DFT results

a Si dangling bond (backed by three Si) near the interface of HfSiO4 on Si(001), 0.5 Å into the Si from interface 2, the lower (001) face of Si against HfSiO4, total charge 0, reaction: Si• + HF → Si-F + H by HISS (remark: one path at one site in one model; not checked against measurements) → reaction energy referenced to isolated reactants, with the products fully separated 0.19 eV
Ge dangling bond with two Ge and one O back bonds near the Ge(001)/GeO₂ interface, 0.9 Å into the Ge from interface 1, total charge 0, reaction: Ge• + HF → Ge-F + H by r2SCAN meta-GGA (remark: one path at one site in one model; an end point may not be fully relaxed; not checked against measurements) → reaction energy referenced to isolated reactants, with the products fully separated 1.31 eV
an As dangling bond (backed by three Ga) near the interface of HfO2 on GaAs(110), 1.2 Å into the GaAs from interface 2, the lower (110) face of GaAs against HfO2, total charge 0, reaction: As• + H2 → As-H + H by r2SCAN meta-GGA (remark: one path at one site in one model; not checked against measurements) → reaction energy referenced to isolated reactants, with the products fully separated 1.67 eV
dangling bond of N3≡Ga• type near the Al₀.₂₅Ga₀.₇₅N(0001)/Al₂O₃ interface, 0.9 Å into the Al0.25Ga0.75N from interface 1, the Ga face, (0001), of Al0.25Ga0.75N against Al2O3, total charge 0, reaction: Ga• + HCl → Ga-Cl + H by RPBE (remark: one path at one site in one model; not checked against measurements) → reaction energy referenced to isolated reactants, with the products fully separated 2.47 eV
dangling bond of As3≡Ga• type near the In₀.₅Ga₀.₅As(110)/Al₂O₃ interface, 1.2 Å into the In0.5Ga0.5As from interface 1, the upper (110) face of In0.5Ga0.5As against Al2O3, total charge 0, reaction: Ga• + H2 → Ga-H + H by HSE06 hybrid DFT (remark: one path at one site in one model; not checked against measurements) → reaction energy referenced to isolated reactants, with the products fully separated 1.61 eV
Ge dangling bond bonded to two Si atoms and one Ge atom near the interface between SiO₂ and fully relaxed Si₀.₅Ge₀.₅(001), 1.4 Å into the Si0.5Ge0.5 from interface 1, total charge 0, reaction: Ge• + H2 → Ge-H + H by r²SCAN+rVV10 (remark: one path at one site in one model; the same calculation in HSE06 missed its lab check) → reaction energy referenced to isolated reactants, with the products fully separated 1.54 eV
germanium dangling bond back-bonded to three germanium atoms near the interface of SiO₂ with Ge(001), 0.7 Å into the Ge from interface 1, total charge 0, reaction: Ge• + HCl → Ge-Cl + H by r²SCAN+rVV10 (remark: one path at one site in one model; an end point may not be fully relaxed; not checked against measurements) → reaction energy referenced to isolated reactants, with the products fully separated 1.28 eV